Relaxed structures from a DFT study of interstitial Be at the threading mixed (a+c) dislocation in AlN (P63mc)

They can include metastable forms and reference structures, such as a clean host or a free molecule. Learned potentials proposed many of the starting structures, and made any amorphous part.

The defect in the dipole's cell (Al336BeN336, charge -1, net moment 1 μB), relaxed in r2SCAN:
673
Lattice="18.421 -18.8895 1.8583 18.7425 18.8895 -2.6399 0 0 9.9566" pbc="T T T"
N 13.611 11.752 -1.683
N 21.328 8.978 -1.516
N 22.919 11.648 -1.525
Al 27.484 7.235 -1.406
N 16.759 11.729 -1.412
N 19.868 11.69 -1.388
Al 25.945 9.848 -1.262
Al 13.526 9.922 -1.153
N 18.599 14.412 -1.163
N 21.624 14.37 -1.239
N 15.594 14.484 -1.178
Al 26.072 4.561 -1.065
Al 24.442 7.197 -1.085
Al 15.117 7.203 -0.999
Al 22.89 9.864 -0.987
Al 24.481 12.517 -1
Al 23.03 4.519 -0.867
Al 18.265 7.213 -0.881
Al 21.373 7.198 -0.912
Al 16.677 9.915 -0.909
Al 19.805 9.89 -0.869
N 20.441 17.102 -0.919
N 17.376 17.159 -0.86
Al 16.827 4.52 -0.809
Al 19.95 4.521 -0.787
Al 21.438 12.566 -0.788
Al 15.218 12.672 -0.838
Al 31.377 1.162 -0.663
Al 24.814 1.86 -0.731
Al 18.348 12.6 -0.734
Al 34.504 1.009 -0.599
Al 18.656 1.827 -0.605
Al 21.738 1.825 -0.645
Al 17.122 15.334 -0.46
Al 20.156 15.287 -0.511
N 31.927 4.72 -0.26
Al 18.953 18.017 -0.206
Al 9.441 0.461 -0.072
Al 33.41 3.69 -0.079
N 7.092 4.415 -0.019
Al 6.561 0.783 0.067
Al 3.508 0.871 0.089
Al 13.169 -3.68 0.23
N 28.962 4.663 0.328
N 8.824 7.09 0.278
Al 5.429 3.539 0.393
N 10.389 9.88 0.402
N 10.371 4.274 0.47
N 27.439 7.249 0.476
N 8.732 -4.673 0.645
Al 8.618 3.438 0.599
N 11.962 7.115 0.642
N 25.903 9.878 0.623
Al 11.766 -6.38 0.71
Al 30.507 -6.188 0.712
Al 30.554 3.926 0.689
Al 7.185 6.206 0.685
N 7.184 -7.284 0.803
N 31.075 -4.371 0.815
N 26.058 4.545 0.817
N 24.42 7.203 0.802
N 13.551 9.898 0.767
Al 29.018 6.402 0.905
N 15.134 7.184 0.915
N 22.863 9.883 0.905
N 24.428 12.559 0.888
Al 10.255 -9.028 0.98
Al 10.283 -3.879 1.012
N 27.936 1.934 1.04
N 13.669 4.417 0.954
N 23.036 4.508 1.026
Al 10.357 6.128 1.028
N 18.272 7.21 1.024
N 21.369 7.199 0.984
Al 27.476 8.999 1.049
N 16.68 9.924 1.001
N 19.794 9.903 1.031
N 32.75 -1.588 1.071
N 16.846 4.498 1.099
N 19.964 4.509 1.114
N 21.399 12.596 1.11
N 15.192 12.675 1.073
Al 8.753 -6.422 1.213
N 5.855 -4.583 1.189
N 31.433 1.283 1.234
N 24.836 1.829 1.166
Al 11.935 8.972 1.18
N 18.32 12.622 1.17
N 29.558 -0.613 1.291
N 34.523 1.031 1.307
N 12.49 1.621 1.32
N 15.586 1.771 1.298
N 18.675 1.808 1.296
N 21.757 1.808 1.254
Al 25.99 6.33 1.301
Al 32.576 -3.43 1.392
N 23.536 -0.892 1.432
N 26.587 -0.816 1.383
Al 27.642 3.727 1.368
Al 13.554 6.264 1.411
Al 24.42 8.973 1.378
Al 13.593 11.709 1.398
N 20.08 15.327 1.385
N 17.003 15.363 1.442
N 7.809 -1.971 1.509
N 17.403 -0.91 1.541
N 20.472 -0.899 1.482
Al 12.148 3.45 1.531
Al 22.933 6.302 1.536
Al 15.096 9.006 1.478
N 25.331 -3.592 1.648
N 28.393 -3.458 1.649
N 4.759 -1.836 1.633
N 11.311 -1.327 1.628
N 14.33 -0.987 1.622
Al 24.612 3.633 1.608
Al 16.717 6.314 1.597
Al 19.842 6.313 1.631
Al 18.235 9.013 1.604
Al 21.345 8.985 1.567
Al 22.931 11.645 1.565
N 22.322 -14.391 1.715
N 19.208 -14.341 1.739
Al 7.409 -3.752 1.746
N 19.194 -3.607 1.713
N 22.26 -3.613 1.658
Al 34.331 -0.786 1.741
Al 15.31 3.591 1.705
Al 21.54 3.614 1.724
Al 16.722 11.73 1.662
Al 19.856 11.683 1.693
N 18.894 18.056 1.69
N 20.904 -6.32 1.83
N 24.018 -6.332 1.835
N 16.146 -3.628 1.843
Al 31.325 -0.59 1.804
N 9.412 0.494 1.79
Al 26.448 1.006 1.797
Al 29.563 1.309 1.839
Al 18.44 3.619 1.758
N 33.397 3.749 1.79
Al 21.59 14.354 1.848
N 16.154 -14.28 1.9
N 20.922 -11.693 1.863
N 24.066 -11.743 1.912
N 19.413 -8.997 1.939
N 22.526 -9.03 1.898
N 17.822 -6.306 1.937
Al 20.253 0.913 1.934
Al 23.341 0.923 1.875
Al 18.521 14.393 1.915
Al 15.363 14.478 1.936
Al 18.852 -17.969 1.989
N 17.829 -11.651 1.972
N 25.668 -9.045 2.006
N 27.174 -6.305 1.969
Al 4.44 -3.645 2.015
Al 28.204 -1.659 2.024
N 6.57 0.822 1.957
Al 14.112 0.842 1.998
N 3.527 0.899 1.988
Al 17.174 0.906 1.968
Al 33.03 1.969 2.042
N 16.338 -8.976 2.123
N 13.141 -3.754 2.095
Al 22.044 -1.796 2.114
Al 25.123 -1.762 2.072
Al 20.731 -15.298 2.229
N 14.779 -11.594 2.249
N 14.767 -6.34 2.175
Al 18.976 -1.797 2.17
Al 11.17 0.53 2.173
Al 17.324 17.133 2.22
Al 20.399 17.079 2.157
Al 17.664 -15.257 2.317
Al 20.754 -4.51 2.325
Al 23.835 -4.505 2.302
Al 26.962 -4.435 2.314
Al 15.92 -1.82 2.264
Al 9.486 -1.477 2.336
Al 6.364 -1.014 2.296
N 5.454 3.573 2.301
Al 22.463 -12.621 2.417
N 13.265 -8.975 2.449
Al 22.469 -7.221 2.442
Al 17.706 -4.506 2.426
Al 12.885 -1.967 2.39
Al 3.278 -0.921 2.373
Al 19.365 -12.587 2.453
Al 20.964 -9.91 2.491
Al 24.082 -9.938 2.521
Al 19.379 -7.206 2.496
Al 25.602 -7.208 2.515
N 8.638 3.446 2.492
N 30.433 3.671 2.453
Al 16.31 -12.546 2.647
Al 17.887 -9.887 2.61
N 11.714 -6.345 2.589
N 30.42 -6.331 2.587
Al 14.702 -4.553 2.642
N 7.21 6.22 2.595
N 11.727 -11.599 2.674
Al 27.226 -9.96 2.706
Al 16.331 -7.204 2.68
Al 8.195 1.603 2.654
Al 5.118 1.745 2.672
Al 2.037 1.801 2.69
Al 28.742 -7.182 2.809
N 10.152 -3.659 2.781
Al 31.962 4.579 2.819
N 28.971 6.326 2.785
Al 14.84 -9.854 2.881
N 10.206 -9 2.861
Al 30.605 -4.418 2.907
N 27.432 8.961 2.931
Al 13.292 -7.215 3.009
Al 7.093 4.377 3.046
N 10.411 6.129 2.952
Al 13.311 -12.462 3.058
N 8.696 -6.364 3.092
Al 11.705 -4.561 3.107
N 11.961 8.966 3.102
N 32.304 -3.448 3.234
N 27.546 3.645 3.237
N 25.938 6.295 3.186
Al 11.788 -9.862 3.27
N 13.581 6.252 3.322
Al 8.789 7.081 3.344
N 24.382 8.956 3.266
N 13.569 11.775 3.291
N 12.133 3.458 3.424
N 22.892 6.28 3.429
N 15.102 9.023 3.39
Al 10.267 -7.258 3.457
N 24.549 3.595 3.498
Al 29.141 4.558 3.472
N 16.711 6.307 3.503
N 19.816 6.3 3.531
N 18.229 9.02 3.507
N 21.325 8.981 3.463
Al 10.332 9.874 3.495
N 22.914 11.649 3.454
N 7.302 -3.663 3.611
N 34.248 -0.785 3.624
N 15.289 3.571 3.612
N 21.493 3.586 3.623
Al 10.408 4.303 3.555
Al 27.503 7.206 3.571
N 19.856 11.698 3.592
N 16.722 11.768 3.574
N 31.324 -0.602 3.684
N 26.383 0.957 3.698
N 29.48 1.21 3.704
N 18.406 3.596 3.661
Al 11.942 7.135 3.702
Al 25.95 9.838 3.717
N 21.607 14.373 3.74
Al 8.851 -4.631 3.765
N 20.206 0.881 3.834
N 23.286 0.887 3.775
Al 13.503 9.947 3.84
N 18.554 14.422 3.811
N 18.872 -17.943 3.891
Al 7.232 -7.267 3.903
N 4.362 -3.596 3.905
N 28.17 -1.69 3.921
N 14.085 0.806 3.893
N 17.137 0.872 3.866
N 33.016 2.016 3.91
Al 26.087 4.556 3.912
Al 24.448 7.193 3.894
N 15.399 14.571 3.858
N 21.999 -1.83 4.014
N 25.079 -1.8 3.974
N 11.15 0.559 4.047
Al 13.645 4.464 4.016
Al 15.111 7.21 3.982
Al 22.89 9.864 3.991
Al 24.481 12.513 3.979
N 20.749 -15.272 4.132
N 18.931 -1.832 4.068
Al 23.035 4.518 4.111
Al 18.262 7.22 4.097
Al 21.374 7.2 4.066
Al 16.663 9.936 4.065
Al 19.801 9.895 4.11
N 20.426 17.107 4.058
N 17.348 17.186 4.119
N 17.673 -15.231 4.212
N 20.711 -4.537 4.222
N 23.788 -4.538 4.203
N 26.865 -4.502 4.211
N 15.876 -1.861 4.159
Al 32.648 -1.74 4.166
N 9.427 -1.369 4.235
N 6.304 -0.957 4.198
Al 24.815 1.852 4.244
Al 27.886 1.98 4.157
Al 16.826 4.523 4.17
Al 19.951 4.523 4.192
Al 18.332 12.608 4.249
Al 21.433 12.568 4.191
Al 15.166 12.721 4.161
N 19.363 -12.568 4.349
N 22.473 -12.601 4.32
N 22.445 -7.236 4.344
Al 5.862 -4.603 4.289
N 17.655 -4.538 4.318
N 12.865 -2.024 4.268
N 3.218 -0.874 4.272
Al 31.349 1.241 4.268
Al 21.739 1.825 4.332
N 20.953 -9.906 4.39
N 24.085 -9.939 4.428
N 19.345 -7.219 4.391
N 25.582 -7.236 4.427
Al 29.574 -0.581 4.364
Al 34.467 0.974 4.38
Al 12.492 1.689 4.391
Al 15.572 1.803 4.373
Al 18.656 1.827 4.373
N 16.293 -12.526 4.533
N 17.861 -9.883 4.502
N 14.635 -4.592 4.525
Al 23.522 -0.872 4.511
Al 26.579 -0.793 4.451
N 8.144 1.671 4.545
Al 20.136 15.292 4.463
Al 17.071 15.356 4.493
Al 17.376 -17.037 4.616
N 27.241 -9.982 4.626
N 16.281 -7.223 4.568
Al 7.752 -2.043 4.609
Al 17.389 -0.887 4.62
Al 20.455 -0.881 4.561
N 1.991 1.842 4.59
N 5.077 1.794 4.571
N 28.705 -7.239 4.702
N 29.951 -4.46 4.737
Al 22.238 -3.597 4.736
Al 25.304 -3.571 4.723
Al 28.328 -3.459 4.679
Al 4.721 -1.866 4.712
Al 11.281 -1.208 4.725
Al 14.318 -0.946 4.699
N 31.853 4.656 4.681
Al 19.24 -14.377 4.824
Al 22.34 -14.42 4.791
N 14.794 -9.871 4.766
Al 19.18 -3.593 4.795
Al 18.939 18.022 4.774
N 13.254 -12.513 4.929
Al 20.932 -11.706 4.942
N 13.231 -7.248 4.892
Al 20.892 -6.309 4.909
Al 23.989 -6.315 4.908
Al 16.145 -3.606 4.931
Al 9.439 0.462 4.907
Al 33.388 3.69 4.895
Al 16.203 -14.327 4.991
Al 24.059 -11.754 4.982
Al 19.42 -8.998 5.021
Al 22.517 -9.027 4.973
Al 17.823 -6.298 5.022
Al 27.106 -6.263 5.033
N 11.617 -4.644 4.973
Al 6.559 0.784 5.046
N 7.093 4.42 4.962
Al 17.857 -11.67 5.058
Al 25.643 -9.04 5.07
Al 3.503 0.871 5.069
N 11.739 -9.895 5.151
Al 16.358 -8.985 5.214
Al 13.167 -3.683 5.209
N 10.207 -7.294 5.336
Al 14.785 -6.327 5.271
Al 30.274 -6.281 5.274
N 29.053 4.55 5.336
N 8.828 7.108 5.263
Al 14.82 -11.642 5.353
Al 5.428 3.541 5.373
N 27.459 7.215 5.446
N 10.39 9.938 5.414
Al 13.305 -9 5.545
N 10.372 4.281 5.451
N 8.73 -4.678 5.624
Al 8.619 3.442 5.579
N 11.962 7.134 5.62
N 25.912 9.864 5.6
Al 11.765 -6.385 5.69
Al 7.188 6.214 5.667
Al 11.792 -11.649 5.78
N 7.184 -7.29 5.783
Al 30.623 3.668 5.821
N 26.077 4.531 5.794
N 24.429 7.195 5.781
N 13.518 9.982 5.752
N 13.668 4.425 5.933
Al 29.041 6.329 5.863
N 15.123 7.206 5.892
N 22.867 9.879 5.883
N 24.433 12.553 5.865
Al 10.261 -9.039 5.962
Al 10.281 -3.886 5.99
N 31.229 1.802 6.037
N 23.039 4.507 6.003
Al 10.359 6.139 6.007
N 18.271 7.212 6
N 21.371 7.198 5.961
Al 27.485 8.973 6.02
N 16.678 9.93 5.97
N 19.794 9.901 6.009
N 32.728 -1.675 6.059
N 24.827 1.832 6.141
N 27.938 1.886 6.052
N 16.843 4.504 6.077
N 19.963 4.51 6.091
N 21.403 12.593 6.088
N 15.192 12.702 6.066
Al 8.754 -6.428 6.193
N 5.85 -4.584 6.168
N 21.753 1.81 6.231
Al 11.933 8.998 6.159
N 18.322 12.624 6.153
N 26.555 -0.801 6.341
N 29.59 -0.642 6.258
N 34.44 1.064 6.285
N 12.489 1.624 6.298
N 15.585 1.774 6.276
N 18.672 1.81 6.274
Al 27.663 3.692 6.342
Al 26.003 6.318 6.278
Al 13.511 11.843 6.34
N 23.524 -0.887 6.408
Al 13.551 6.274 6.39
Al 15.081 9.041 6.448
Al 24.425 8.967 6.355
N 20.11 15.329 6.358
N 17.093 15.387 6.387
N 17.326 -17.005 6.514
N 7.807 -1.972 6.487
N 17.401 -0.909 6.519
N 20.467 -0.897 6.459
Al 12.149 3.454 6.508
Al 22.936 6.301 6.512
Al 21.347 8.983 6.545
Al 22.936 11.64 6.543
N 22.247 -3.611 6.636
N 25.297 -3.582 6.628
N 28.216 -3.392 6.553
Be 32.841 -3.23 6.623
N 4.752 -1.835 6.611
N 11.311 -1.325 6.607
N 14.329 -0.986 6.601
Al 24.616 3.634 6.583
Al 16.712 6.324 6.573
Al 19.841 6.314 6.608
Al 18.233 9.014 6.58
Al 16.721 11.721 6.637
N 22.319 -14.391 6.695
N 19.201 -14.346 6.719
Al 29.901 -4.156 6.684
Al 7.407 -3.754 6.724
N 19.189 -3.608 6.692
Al 34.276 -0.761 6.683
Al 15.309 3.594 6.683
Al 18.438 3.622 6.735
Al 21.54 3.616 6.702
Al 19.859 11.679 6.671
N 18.925 18.065 6.67
N 20.92 -11.694 6.842
N 20.901 -6.321 6.81
N 24.012 -6.329 6.817
N 16.144 -3.629 6.822
N 9.41 0.494 6.769
Al 26.426 1.009 6.777
Al 29.596 1.209 6.803
N 33.372 3.804 6.782
Al 21.608 14.351 6.825
N 16.143 -14.283 6.877
N 17.824 -11.654 6.95
N 24.068 -11.741 6.891
N 19.411 -8.999 6.917
N 22.525 -9.03 6.877
N 17.818 -6.309 6.916
N 27.149 -6.258 6.947
Al 31.14 -1.332 6.939
N 6.566 0.823 6.935
Al 17.172 0.907 6.946
Al 20.249 0.915 6.912
Al 23.334 0.927 6.853
Al 18.567 14.395 6.892
Al 15.528 14.47 6.889
Al 18.84 -17.977 6.972
N 25.671 -9.036 6.983
Al 4.433 -3.646 6.992
Al 25.101 -1.754 7.049
Al 28.13 -1.603 6.984
Al 14.111 0.843 6.976
N 3.519 0.901 6.967
Al 32.924 2.03 7.001
N 16.331 -8.984 7.102
N 13.14 -3.755 7.074
Al 18.973 -1.797 7.149
Al 22.036 -1.795 7.092
Al 20.42 17.079 7.136
Al 20.726 -15.299 7.208
N 14.763 -11.616 7.234
N 14.765 -6.343 7.154
N 30.331 -6.057 7.232
Al 15.919 -1.82 7.242
Al 11.169 0.531 7.151
Al 17.371 17.14 7.187
Al 17.651 -15.266 7.293
Al 20.748 -4.51 7.304
Al 23.814 -4.504 7.281
Al 26.884 -4.418 7.321
Al 9.487 -1.479 7.313
Al 6.361 -1.014 7.274
N 5.453 3.575 7.28
Al 19.361 -12.589 7.43
Al 22.463 -12.62 7.396
N 13.26 -8.982 7.427
Al 22.467 -7.222 7.421
Al 17.703 -4.507 7.405
Al 12.884 -1.967 7.368
Al 3.271 -0.921 7.351
Al 20.963 -9.911 7.469
Al 24.085 -9.933 7.499
Al 19.377 -7.207 7.474
Al 25.606 -7.201 7.496
N 8.638 3.449 7.471
Al 16.306 -12.55 7.627
Al 17.885 -9.889 7.588
N 11.713 -6.348 7.567
Al 14.701 -4.555 7.621
Al 8.194 1.605 7.632
Al 5.114 1.746 7.65
N 30.427 3.822 7.612
N 7.218 6.232 7.575
N 11.724 -11.615 7.654
Al 27.231 -9.932 7.698
Al 16.328 -7.209 7.658
Al 2.026 1.804 7.667
N 28.941 6.387 7.743
N 10.208 -9.008 7.84
Al 28.791 -7.057 7.753
N 10.153 -3.661 7.757
Al 31.965 4.676 7.832
Al 14.831 -9.867 7.858
N 10.415 6.135 7.929
N 27.423 8.979 7.905
Al 13.285 -12.523 8.02
Al 13.29 -7.221 7.987
Al 7.095 4.383 8.023
N 8.698 -6.368 8.07
Al 11.705 -4.563 8.085
N 11.98 8.969 8.074
N 27.527 3.654 8.208
N 25.933 6.3 8.167
N 24.382 8.958 8.244
Al 11.787 -9.878 8.251
N 32.583 -3.28 8.337
N 13.582 6.252 8.301
Al 8.801 7.099 8.319
Al 10.267 -7.265 8.435
N 12.132 3.46 8.401
Al 29.061 4.654 8.43
N 22.891 6.28 8.407
N 15.121 9.01 8.356
Al 10.387 9.938 8.449
N 24.541 3.598 8.475
Al 10.407 4.306 8.531
N 16.715 6.302 8.478
N 19.818 6.296 8.508
N 18.238 9.008 8.484
N 7.308 -3.666 8.588
N 34.335 -0.712 8.577
N 15.289 3.571 8.59
N 18.406 3.595 8.639
N 21.491 3.586 8.601
Al 8.854 -4.634 8.742
N 31.299 -0.69 8.674
N 26.383 0.974 8.676
N 29.531 1.216 8.701
Al 11.943 7.137 8.68
N 17.137 0.872 8.844
N 20.207 0.881 8.813
N 23.287 0.89 8.755
N 18.847 -17.937 8.873
Al 7.237 -7.277 8.879
N 4.374 -3.598 8.88
N 28.112 -1.618 8.876
N 14.085 0.807 8.87
N 32.988 2.008 8.897
Al 30.924 -3.755 9.036
N 18.931 -1.832 9.046
N 21.998 -1.83 8.993
N 25.073 -1.79 8.954
N 11.151 0.56 9.025
Al 13.645 4.464 8.994
N 20.745 -15.27 9.11
N 15.877 -1.86 9.137
Al 27.903 1.999 9.106
N 17.66 -15.224 9.187
N 20.719 -4.536 9.201
N 23.808 -4.532 9.183
N 26.93 -4.455 9.223
N 12.866 -2.022 9.246
Al 32.816 -1.576 9.164
N 9.431 -1.371 9.212
N 6.31 -0.958 9.175
N 3.231 -0.873 9.249
N 19.364 -12.566 9.326
N 22.477 -12.597 9.298
N 22.461 -7.231 9.324
Al 5.87 -4.608 9.266
N 17.66 -4.536 9.296
N 20.959 -9.903 9.368
N 24.098 -9.928 9.407
N 19.351 -7.216 9.369
N 25.632 -7.214 9.409
Al 29.526 -0.57 9.389
Al 12.492 1.69 9.369
Al 15.572 1.803 9.351
N 16.298 -12.513 9.514
N 17.866 -9.877 9.48
N 16.286 -7.216 9.545
N 14.637 -4.589 9.503
Al 20.455 -0.881 9.54
Al 23.517 -0.869 9.493
Al 26.55 -0.763 9.451
N 8.146 1.67 9.523
N 5.08 1.793 9.548
Al 17.339 -17.029 9.585
N 27.269 -9.94 9.611
Al 7.756 -2.046 9.587
Al 17.39 -0.886 9.598
N 1.999 1.846 9.566
N 14.8 -9.85 9.741
N 28.894 -7.065 9.702
Al 22.247 -3.596 9.716
Al 25.321 -3.556 9.713
Al 28.363 -3.345 9.722
Al 4.73 -1.868 9.689
Al 11.283 -1.207 9.702
Al 14.319 -0.945 9.677
Al 19.235 -14.376 9.799
Al 22.338 -14.418 9.768
Al 19.185 -3.592 9.773
N 13.258 -12.458 9.899
Al 20.935 -11.705 9.92
N 13.233 -7.239 9.87
Al 20.901 -6.308 9.887
Al 24.012 -6.31 9.887
Al 16.147 -3.604 9.908
Al 16.2 -14.311 9.97
Al 17.863 -11.664 10.037
Al 24.063 -11.747 9.96
Al 19.425 -8.995 9.999
Al 22.524 -9.023 9.952
Al 17.829 -6.295 10
Al 27.177 -6.235 10.023
N 11.617 -4.64 9.951
N 11.738 -9.874 10.131
Al 25.658 -9.024 10.055
Al 16.364 -8.976 10.19
Al 14.789 -6.323 10.248
Al 14.827 -11.615 10.32
N 10.206 -7.285 10.314
Al 13.307 -8.99 10.521
Al 11.779 -11.626 10.746
N 17.341 -16.984 11.484
